Computed values

[HISS] BaPbF6 (R-3m), neutral H interstitial, 24-atom cell (remark: doubtful): theoretical maximum gap around the Fermi energy = 2.967 eV
[SCAN+rVV10] monoclinic Mo3WS2Se6 (Pm, No. 6), neutral antisite selenium on the sulfur sublattice (next to 2 Mo and 1 W), 24-atom supercell: theoretical maximum gap around the Fermi energy = 0.999 eV, theoretical electronic gap between occupied and empty levels = 0.999 eV
[OFR2] tetragonal calcium palladium hydride (Ca2PdH4) (I4/mmm, No. 139), neutral copper in an interstitial position, 35-atom supercell: theoretical maximum gap around the Fermi energy = 0.317 eV, theoretical electronic gap between occupied and empty levels = 0.000 eV
[r2SCAN] Na5PuO6 (C2/m): theoretical maximum gap around the Fermi energy = 2.157 eV, theoretical electronic gap between occupied and empty levels = 2.157 eV